DFT results

Si2N2O on Si(001), Si dangling bond (backed by three Si, a centre of the Pb family) near the interface, 0.8 Å into the Si from interface 1, total charge +1, reaction: Si-H + H on an anion → bare Si + H2
functional: HSE
remark: one path at one site in one model; the H2 is bound to the site; this method missed its lab check
energy barrier from the initial state to the transition state: 0.56 eV
E_a,rev: 0.40 eV
energy of the final state relative to the initial state: 0.16 eV

gas-phase dissociative electron attachment e⁻ + MoCl2(NMe2) → MoCl2⁻ + NMe2
functional: PBE0-D3(BJ)//ωB97X-D3(BJ)
remark: not checked against measurements
0 K thermochemical limit for the reaction: 0.94 eV

gas-phase reaction ZnH(NEtMe) → ZnH2 + MeN=CHMe
functional: CCSD(T)//PBE0-D3(BJ)
remark: not checked against measurements
heat of reaction at 298 K (ΔH, negative if exothermic): 103.4 kJ/mol

Al0.67Sc0.33N (wurtzite), Ca content 2.08% and Hf content 2.08% of cation sites, no applied stress, one quasirandom Al30Sc16HfCaN48 supercell, single-domain homogeneous reversal by way of the h-BN-type structure
functional: GGA-PBEsol
remark: the same calculation in r2SCAN+rVV10 missed its lab check; real films switch at far lower fields
homogeneous-switching coercive field from the path's steepest slope, forward: 8.0 MV/cm
theoretical intrinsic coercivity from the steepest slope of the polarization-reversal path, backward: 7.6 MV/cm